Simulation summary

- Sr₃SeO₆ in No. 148: DFT-r2SCAN bulk modulus B_0 116 GPa
- intermetallic Cu₂HfGa in No. 194: DFT-r2SCAN absorption cross section per unit volume of a small sphere in water from 400 to 700 nm 11 μm²/μm³, absorption cross section per unit volume of a small sphere in water from 700 to 1350 nm 5.3 μm²/μm³